First-principles data

With r2SCAN+rVV10, we obtain for Bi₂SnTe₄ (space group R-3m) an exfoliation energy per unit area of 18.9 meV Å⁻², an E_exfoliation of 46 meV/atom and a monolayer ionization energy of 5.22 eV. With DFT-HSE06, we obtain for the complex formed by Mg on the Hf site and Mg on the Hf site in HfZrO₄ (space group Pc) (atomically ordered alloy) (remark: Mg_Hf–Mg_Hf(-4) can rearrange into a lower defect; Mg_Hf–Mg_Hf(-4) may not be converged) a net spin magnetic moment ms at defect charge -4 of 0 Bohr magnetons. With r2SCAN with HSE06 band edges, we obtain for O vacancy in Sr2ZnWO6 (space group P21/c) (site 4e at 0.31 0.24 0.03) (remark: further charges may be stable; The perfect crystal gains by a distortion that a defect or a carrier set off in another calculation, so it is probably unstable at 0 K, and these numbers are for the undistorted form) a ZPL position for hole capture by a center of charge 0 of 3.55 eV, a relaxation energy for hole capture in charge state 0 of 1.52 eV, a mean phonon energy Eph for capture of a hole by the 0 charge state of 40 meV, a lower-bound Huang-Rhys factor for capture of a hole by the defect with charge 0 of 38.2, a classical activation energy for non-radiative capture of a hole by the defect with charge 0 of 0.67 eV and an emission peak energy for radiative hole capture in charge state 0 of 2.03 eV. With r2SCAN with HSE06 band edges, we obtain for interstitial O in YScO3 (space group Ibca) (in the growth that favours it most) (remark: further charges may be stable) a ΔHf (EF = E_VBM + Eg/2) of 0.37 eV. With DFT-HSE06, we obtain for the (110) facet of CuC₄ONH₇Cl (space group C2/m) (top layer O, then H, from the bulk band edges) a valence band maximum below the vacuum level of 6.27 eV. Calculations on the complex formed by Al on the Zr site and Ta on the Zr site in baddeleyite (ZrO₂) with DFT-r2SCAN yield a transition level ε(+1/0) measured from the VBM of 0.06 eV and a transition level ε(0/-1) measured from the VBM of 4.07 eV. With DFT-r2SCAN, we obtain for the (110) surface of Bi2Ti4O11 (space group C2/m) (ending in Bi over O) a mean in-plane tensile surface stress of 1.0 N/m. With r2SCAN+rVV10, we obtain for the (011) facet of BaWS₄ (space group P2₁/c) (top layer S, then S, Ba, W and S, from the bulk band edges) an electron affinity of 4.27 eV. Calculations on N on the O site in paralaurionite (Pb(OH)Cl) with r2SCAN+rVV10 with HSE06 band edges yield a full width at half maximum of the emission band at 300 K for electron capture at charge 0 of 0.49 eV. Calculations on the O vacancy in Mg₂CdZnO₄ (space group I-42m) (optimal growth conditions for forming the defect) with r2SCAN with HSE06 band edges (remark: further charges may be stable) yield a ΔHf (EF = E_VBM + Eg/2) of 1.54 eV. Calculations on Te on Sb's site in NbSbO4 (space group Pna21) with r2SCAN with HSE06 band edges yield a transition level ε(+1/-1) measured from the VBM of 2.67 eV and a transition level ε(+1/-1) measured down from the CBM of 1.06 eV. With DFT-r2SCAN, we obtain for dilute-limit Cu incorporation in SrMg₄Sn₂ (space group P4₂/mnm) (remark: it replaces Mg) an E_sol at the solubility limit of 0.95 eV and a solute relaxation volume of -14.5 Å³ per solute atom. Calculations on the (100) facet of C₂H₆CdO₆ (space group P2₁/c) (top layer HO₂, then C, from the bulk band edges) with DFT-HSE06 yield an electron affinity of 1.73 eV. With r2SCAN with HSE06 band edges, we obtain for Al on the Si site in orthoenstatite MgSiO₃ (8c site at fractional coordinates (0.2, 0.03, 0.84), growth optimized for forming this defect) a formation energy at the VBM for charge state +1 of 2.50 eV, a formation energy at the VBM for charge state 0 of 1.87 eV and a formation energy at the VBM for charge state -1 of 3.44 eV. Calculations on the (110) surface of MgNi2O4 (space group I41/a) (ending in Mg over O and, on the other side, ending in O over Ni2O2) with DFT-r2SCAN yield an average surface energy of 1.18 J/m2 and an average of the principal surface stresses (mean of both faces, tension positive) of 1.6 N/m. With DFT-r2SCAN, we obtain for the (001) facet of EuAuIn₂ (space group Cmcm) (top layer EuAu, then In) a workfunction of 2.79 eV.